[PBEsol] tetragonal ordered In0.6Ga0.4P (space group I-4m2): polycrystalline shear wave velocity = 2.894 km s⁻¹, elastic-constant Debye temperature TD = 336.6 K
[PET-MAD-S 1.6 (machine-learned potential)] rhombohedral BeZn3TeS3 (space group R3m): polycrystalline shear wave velocity = 2.865 km s⁻¹, elastic-constant Debye temperature TD = 348.8 K
[PBEsol] trigonal Ti3IrCo2 (space group P-3m1): polycrystalline shear wave velocity = 2.726 km s⁻¹, elastic-constant Debye temperature TD = 383.1 K
[SevenNet-l3i5 (machine-learned potential)] orthorhombic Zr4Ti2Ge3 (space group Amm2): polycrystalline shear wave velocity = 2.284 km s⁻¹, elastic-constant Debye temperature TD = 285.4 K
[SevenNet-l3i5 (machine-learned potential)] TaNbCo2P2 (space group Pmn21): polycrystalline shear wave velocity = 2.867 km s⁻¹, elastic-constant Debye temperature TD = 409.8 K
[PET-OMAD-S (machine-learned potential)] Y6P2SbAs3 (space group Cm): polycrystalline shear wave velocity = 2.958 km s⁻¹, elastic-constant Debye temperature TD = 339.5 K
[PET-OMAD-S (machine-learned potential)] monoclinic MgAl2Nb6C3 (space group Cm): polycrystalline shear wave velocity = 3.811 km s⁻¹, elastic-constant Debye temperature TD = 513.7 K
[PET-OMAD-S (machine-learned potential)] monoclinic W2RuIr (space group C2/m): polycrystalline shear wave velocity = 2.820 km s⁻¹, elastic-constant Debye temperature TD = 383.4 K
[optPBE-vdW] monoclinic YAgSSe (space group P21): polycrystalline shear wave velocity = 2.270 km s⁻¹, elastic-constant Debye temperature TD = 263.0 K
[MACE-MPA-0 (machine-learned potential)] tetragonal Ta2Co5NiAl4 (space group I4/mmm): polycrystalline shear wave velocity = 2.991 km s⁻¹, elastic-constant Debye temperature TD = 428.5 K
[PET-OMat-S (machine-learned potential)] orthorhombic SrCaGeS4 (space group Fdd2): polycrystalline shear wave velocity = 2.568 km s⁻¹, elastic-constant Debye temperature TD = 285.4 K
[PET-OMat-S (machine-learned potential)] WNi2Ru2 (space group C2/m): polycrystalline shear wave velocity = 2.944 km s⁻¹, elastic-constant Debye temperature TD = 416.1 K